Task: estimate the r²SCAN result for TaNbO4 (space group C2/m).
Answer: V<sub>avg</sub> (vs. Li, lower cutoff 0.05 V) 0.81 V, specific capacity for lithium down to 0.05 V 635 mAh/g and volumetric change when discharged against lithium to a 0.05 V cut-off 89 %

Task: estimate the r2SCAN+rVV10 result for Cu<sub>3</sub>Hf<sub>3</sub>S<sub>8</sub> (space group R-3m, rhombohedral).
Answer: V<sub>avg</sub> (vs. Li, lower cutoff 0.05 V) 1.23 V, specific capacity for lithium down to 0.05 V 436 mAh/g and volumetric change when discharged against lithium to a 0.05 V cut-off 72 %